DFT results

ScLaS3 (space group Pnma), hole transport by HSE06 with spin–orbit coupling -> Seebeck coefficient at 900 K and a carrier concentration of 1e+18 cm⁻³ 638 uV/K, Seebeck coefficient at 900 K and a carrier concentration of 1e+19 cm⁻³ 441 uV/K, Seebeck coefficient at 900 K and a carrier concentration of 1e+20 cm⁻³ 256 uV/K, Seebeck coefficient at 900 K and a carrier concentration of 1e+21 cm⁻³ 117 uV/K
TiZrCa2Ge2O10 (space group P-1), conduction-band electrons by HSE06 with spin–orbit coupling -> Seebeck coefficient at 900 K and a carrier concentration of 1e+18 cm⁻³ -771 uV/K, Seebeck coefficient at 900 K and a carrier concentration of 1e+19 cm⁻³ -572 uV/K, Seebeck coefficient at 900 K and a carrier concentration of 1e+20 cm⁻³ -375 uV/K, Seebeck coefficient at 900 K and a carrier concentration of 1e+21 cm⁻³ -184 uV/K
CuAgLa2O2S2 (space group P-4m2), hole transport by r2SCAN with spin–orbit coupling -> Seebeck coefficient at 900 K and a carrier concentration of 1e+18 cm⁻³ 736 uV/K, Seebeck coefficient at 900 K and a carrier concentration of 1e+19 cm⁻³ 538 uV/K, Seebeck coefficient at 900 K and a carrier concentration of 1e+20 cm⁻³ 341 uV/K, Seebeck coefficient at 900 K and a carrier concentration of 1e+21 cm⁻³ 156 uV/K
MoO3 (space group Pnma), hole transport by HSE06 with spin–orbit coupling -> Seebeck coefficient at 900 K and a carrier concentration of 1e+18 cm⁻³ 855 uV/K, Seebeck coefficient at 900 K and a carrier concentration of 1e+19 cm⁻³ 657 uV/K, Seebeck coefficient at 900 K and a carrier concentration of 1e+20 cm⁻³ 458 uV/K, Seebeck coefficient at 900 K and a carrier concentration of 1e+21 cm⁻³ 261 uV/K
Al2MgSe4 (space group I-4), conduction-band electrons by r2SCAN with spin–orbit coupling -> Seebeck coefficient at 900 K and a carrier concentration of 1e+18 cm⁻³ -609 uV/K, Seebeck coefficient at 900 K and a carrier concentration of 1e+19 cm⁻³ -412 uV/K, Seebeck coefficient at 900 K and a carrier concentration of 1e+20 cm⁻³ -231 uV/K, Seebeck coefficient at 900 K and a carrier concentration of 1e+21 cm⁻³ -91 uV/K
CrSr2N3 (space group P-1), hole transport by HSE06 with spin–orbit coupling -> Seebeck coefficient at 900 K and a carrier concentration of 1e+18 cm⁻³ 779 uV/K, Seebeck coefficient at 900 K and a carrier concentration of 1e+19 cm⁻³ 580 uV/K, Seebeck coefficient at 900 K and a carrier concentration of 1e+20 cm⁻³ 382 uV/K, Seebeck coefficient at 900 K and a carrier concentration of 1e+21 cm⁻³ 178 uV/K
Cs2LiYB6H24 (space group Fm-3), conduction-band electrons by HSE06 with spin–orbit coupling -> Seebeck coefficient at 900 K and a carrier concentration of 1e+18 cm⁻³ -784 uV/K, Seebeck coefficient at 900 K and a carrier concentration of 1e+19 cm⁻³ -586 uV/K, Seebeck coefficient at 900 K and a carrier concentration of 1e+20 cm⁻³ -387 uV/K, Seebeck coefficient at 900 K and a carrier concentration of 1e+21 cm⁻³ -190 uV/K
Mg2ZnF6 (space group Pnnm), holes by HSE06 with spin–orbit coupling (remark: The holes are so heavy that they may hop rather than move in bands, which the calculation assumes) -> Seebeck coefficient at 900 K and a carrier concentration of 1e+18 cm⁻³ 850 uV/K, Seebeck coefficient at 900 K and a carrier concentration of 1e+19 cm⁻³ 651 uV/K, Seebeck coefficient at 900 K and a carrier concentration of 1e+20 cm⁻³ 453 uV/K, Seebeck coefficient at 900 K and a carrier concentration of 1e+21 cm⁻³ 252 uV/K